At the r2SCAN+U level, rhombohedral CaBi2FeO6 (R3, #146) (remark: may be too low, without LO-TO splitting) shows a highest lattice vibrational frequency of 566 cm⁻¹. According to r²SCAN, cubic CrSbS (P213, #198) has a vibrational free energy at 50 K of 37 meV per atom, a vibrational free energy at 100 K of 34 meV per atom, a vibrational free energy at 200 K of 18 meV per atom, a vibrational free energy at 298 K of -7 meV per atom, a vibrational free energy at 600 K of -129 meV per atom and a vibrational free energy at 1000 K of -348 meV per atom. According to r²SCAN, RbCdPO4 (P21/m) has a square root of the a-axis mean-square displacement of P at 298 K of 0.089 angstrom, an rms vibrational amplitude of P in the b direction at 298 K of 0.110 angstrom, a root-mean-square displacement of phosphorus along the c axis at 298 K of 0.099 angstrom, a square root of the a-axis mean-square displacement of O at 298 K of 0.114 angstrom, an rms vibrational amplitude of O in the b direction at 298 K of 0.138 angstrom and a root-mean-square displacement of oxygen along the c axis at 298 K of 0.125 angstrom. At the r2SCAN+rVV10 and r2SCAN level, monoclinic AgInTeS (Cc, #9) (remark: signs depend on the cell's orientation) shows a piezoelectric strain constant d31 of -2.5 pC/N, a piezoelectric strain constant d32 of 2.7 pC/N, a piezoelectric strain constant d33 of 0.8 pC/N and a piezoelectric strain constant d35 of 3.2 pC/N.